Computed values

When WS2: monolayer WS2 with 1 O and 2 H added, and 2 W removed, structure f1dff8 is calculated with PBEsol, the energy relative to the starting structure is -1.65 eV.